## (100) tetragonal Al$_{4}$Ti$_{2}$Y surface (#139), thickness t = 10.3 Å
r2SCAN results
work function φ: 4.45 eV

## monoclinic Fe$_{5}$Ni$_{5}$Pt$_{2}$ (#12)
PBEsol results
net spin moment: 1.43 Bohr magnetons per atom

## (110) orthorhombic Pt$_{3}$RhV$_{2}$ surface (#25), thickness t = 6.6 Å
PBEsol results
surface energy σ: 2.32 J/m^2

## (010) monoclinic Cd$_{3}$K$_{2}$P$_{4}$Sn surface (#8), thickness t = 4.3 Å
HSE06 results
calculated band-gap energy: 1.53 eV

## (010) orthorhombic HfO$_{8}$Ti$_{2}$V surface (#71), thickness t = 9.8 Å
HSE06 results
net spin moment: 0.08 Bohr magnetons per atom

## (100) tetragonal AlBaFSi surface (#129), thickness t = 4.2 Å
PBEsol results
conduction band minimum below the vacuum level: 3.32 eV

## Ta3W (R-3m), (0001) surface, 3.8 Å film
r2SCAN results
mean nearest-neighbour distance: 2.535 Å
slab thickness between the outermost nuclei: 2.394 Å
separation of the closest pair of atoms: 2.256 Å

## AgCo2NiF8, (010) film, about 10 Å thick (on the ordered crystal's own axes), with Br for the outermost F
PBEsol results
net spin moment: 0.73 Bohr magnetons per atom